Calculated properties

compound  space group  functional  bulk modulus [GPa]
Si3Ge2Sn  I-4m2, #119  DFT (r2SCAN)  77